Simulation summary

r²SCAN gives Y6Al2C (yttrium aluminum carbide) (Fm-3m) an imaginary dielectric function ε2 (interband only) at 3 eV of 8.9 and an imaginary dielectric function ε2 (interband only) at 5 eV of 7.1.